Computed values

formula & space group & case & expt. & theory & result \\
\hline
GaZn2Ti3 & No. 123 & - & - & LDA & density of states within about 0.2 eV of the Fermi energy 0.979 states/eV per atom \\
KNaAuAsO4 & I-4 & - & - & TASK & CBM effective mass 0.55 m_0 \\
(010) SnGeSeTe surface & No. 160 & 10.4 Å film & - & PBEsol & VBM depth below vacuum 4.51 eV \\
(100) Zn2Cd3S5 surface & No. 5 & 17.9 Å film & - & r2SCAN+D4 & electron affinity 4.85 eV \\
MoGeO4 & I41md & (110) surface, 6.8 Å film & - & LDA & net magnetic moment μ 0.00 μB per atom \\
(100) Pt4Si surface & No. 129 & 3.9 Å film & - & SevenNet-0 (machine-learned potential) & surface formation energy 1.51 J m-2 \\
W2MoNb2Ta & No. 12 & - & - & PBEsol & density of states within about 0.4 eV of the Fermi energy 0.701 states/eV per atom; alloy formation enthalpy from the P2/m parent compounds TaNb2Mo3 and TaNb2W3 -1.670 meV/atom \\
mitrofanovite Pt3Te4 & No. 166 & Au_Pt (next to 6 Te), 1 in 12 & - & PBEsol & substitutional energy 1.17 eV \\
(010) Ga4Cu2YCa surface & No. 38 & 10.6 Å film & - & HSEsol & theoretical bandgap energy 0.00 eV \\
PbGe2Br6 & - & v_Br⁰ (next to 2 Ge and 1 Pb) in a sheet, 27-atom cell & - & PBEsol & distance between the outermost atomic planes 3.472 angstrom; mean outward relaxation of the nearest neighbours around the defect -0.170 angstrom; maximum atomic displacement in the host lattice 0.314 angstrom \\
MoVS3Te & P3m1 & - & - & rVV10 & density of states within about 0.4 eV of the Fermi energy 0.342 states/eV per atom; spin polarisation of the electronic states near the Fermi level -32.63 %; arithmetic mean of the Voigt and Reuss shear moduli 28.15 GPa; aggregate Young's modulus Y (VRH) 71.35 GPa; elastic stiffness c11 161.0 GPa; elastic stiffness c12 46.77 GPa \\
(110) ZrNH surface & No. 216 & 3.5 Å film & - & PET-MAD-S 1.6 (machine-learned potential) & surface formation energy 1.43 J m-2 \\
GaAlRh4FeAg & No. 119 & - & - & r2SCAN & net magnetic moment μ 0.61 μB per atom \\
FeNi & - & (110)-oriented film, about 10 Å thick ({110} on the underlying cubic axes) & - & HSE12s & density of states within about 0.2 eV of the Fermi energy 0.231 states/eV per atom; spin polarisation of the electronic states near the Fermi level 5.89 %; maximum local spin moment 3.405 μ_B \\
Pt16Sn2W9 & No. 12 & middle pair & - & r2SCAN & minimum distance between the two tin atoms 4.024 angstrom \\
YGe3 & Cmcm & (100) surface, 4.0 Å film & - & PBEsol & workfunction 4.24 eV \\
nickel titanium & No. 63 & - & TiNi (austenite, Pm-3m): band gap = 0 eV (metallic, no gap) & HSEsol & theoretical bandgap energy 0.00 eV \\
nickel(II) selenide & No. 164 & 2D sheet, 4 layers & - & rVV10 & workfunction 4.82 eV \\
galena (lead sulphide) & No. 225 & Pd_Pb, 1 in 16 & undoped PbS (Fm-3m): band gap = 0.41 eV (bulk) & r2SCAN & theoretical largest gap near EF 0.523 eV; theoretical energy gap between occupied and unoccupied states 0.000 eV \\
MgSiPAs & No. 24 & Te_As, 1 in 10 & - & SevenNet-0 (machine-learned potential) & substitutional energy -0.03 eV \\
Rh4CoGa5 & P4/mmm & (110) surface, 4.2 Å film & - & PBEsol & mean nearest-neighbour distance 2.528 angstrom; z_max − z_min of the slab's atomic positions 2.411 angstrom; shortest interatomic distance 2.431 angstrom \\
Ni8LaSr3 & No. 160 & - & - & PBEsol & density of states within about 0.4 eV of the Fermi energy 0.749 states/eV per atom \\
SrCaZrPbO6 & R3 & - & - & HSE06 & elastic stiffness c44 69.35 GPa; highest zone-center phonon frequency of the computed cell 729.2 cm-1; alloy formation enthalpy from the R3 parent compounds Ca2ZrPbO6 and Sr2ZrPbO6 10.14 meV/atom; Hill-averaged Poisson ratio 0.291; longitudinal wave velocity of the polycrystalline aggregate 6.116 km/s; polycrystalline transverse sound velocity 3.320 km/s \\
AlGaSTeSe & No. 1 & - & - & r2SCAN & average distance between Te and its 3 nearest neighbours 2.642 angstrom \\